{"compound": "ZnSn₇O₈", "space_group": "Amm2, no. 38", "system": "substitutional Cu on the Sn site (Cu_{Sn}) (site 2 of 5), 1-in-14 replacement", "method": "PBEsol+D3(BJ)", "total magnetization of the cell [μ_B]": 0.988, "largest local magnetic moment (spin contribution) [μ_B]": 0.498}
{"compound": "Cu₂PdLa₅", "space_group": "Fmmm, no. 69", "system": "neutral Cu-on-Pd antisite defect (Cu_{Pd}), 32-atom supercell, referenced to the pure elements", "method": "PET-MAD-S 1.6 (machine-learned potential)", "remark": "doubtful: it relaxed to a cell whose proportions differ from the given one's by over 8%", "defect formation enthalpy ΔH_f [eV]": 1.3}